Q: What does r²SCAN+rVV10 give for LuGeTe3 (space group P-31m, #162)?
A: The conduction-band effective mass is 0.50 m_e.

Q: What does r²SCAN+rVV10 give for Rb2Ge2S5 (space group C2/c, #15)?
A: The conduction-band effective mass is 0.91 m_e.

Q: What does r²SCAN give for In2Ba7Se6F8 (space group C2/m, #12)?
A: The conduction-band effective mass is 0.41 m_e.

Task: estimate the HSE06 result for Ir6Sr4O19 (space group I23, #197).
Answer: conduction-band effective mass 0.96 m_e